TaBiBa2O6 (#123)
functional: GGA-PBE
DOS near EF (about ±0.2 eV): 0.103 states/eV per atom

V2CO (#187)
functional: BLYP
remark: doubtful
DOS near EF (about ±0.2 eV): 0.171 states/eV per atom